DFT results

r2SCAN+rVV10 gives the reaction O-H* + Mo(cht)(CO)3 → O-Mo(CO)3(cht·H)* (Mo(cht)(CO)3 = tricarbonyl(cycloheptatriene)molybdenum) at a full inhibitor layer of butylphosphonic acid (bound by BuPO3H2 + OH* → PC4H10O3* + H2O; 3.4 per nm²), less one molecule per cell, on amorphous SiO2 surface with an OH density of 4.1 nm⁻² (simulation cell cross-section 1.45 nm²) (remark: not checked against measurements; one patch of a glass that a learned potential made; the slab has a lower form) a transition-state energy (relative to the separated reactants) of 0.59 eV, an activation barrier (from the adsorbed state) of 1.23 eV, a shift of the transition-state energy by the inhibitor (inhibited less uninhibited surface, each at its best site) of 0.54 eV and a reaction energy (from the separated reactants to the adsorbed products) of 0.48 eV.